formula & symmetry & system & functional & substitution energy [eV] \\
\hline
rhombohedral Cd2HfSnO6 & R3 & substitutional Bi on the Sn site (Bi_Sn), sublattice concentration 1/4 & PBEsol & 2.75 \\